We ran r2SCAN on MnCoAl2 in P4/mmm and found that its ρλ along the worst axis is 16.8 ×10⁻¹⁶ Ω m² and its current spin polarisation P is -13 %.
We ran r2SCAN+rVV10 shifted to the HSE06 gap on Bi$_{2}$TeS$_{2}$ in R3m and found that its ordinary refractive index at 589 nm is 5.33 and its n$_{c}$(589 nm) is 4.67.
We ran r2SCAN on La$_{4}$Ir$_{3}$ in C2/m and found that its second-order elastic constant C$_{46}$ is -3.9 GPa.
We ran r2SCAN+rVV10 on CsTlHgTe$_{2}$ in P2/c and found that its centroid of the occupied Hg 5d PDOS (E$_{VBM}$ = 0) is -7.29 eV, its Te 5s PDOS per atom integrated over occupied states is 1.8, its centroid of the occupied Te 5s PDOS (E$_{VBM}$ = 0) is -10.65 eV, its Te 5p PDOS per atom integrated over occupied states is 4.7 and its centroid of the occupied Te 5p PDOS (E$_{VBM}$ = 0) is -1.82 eV.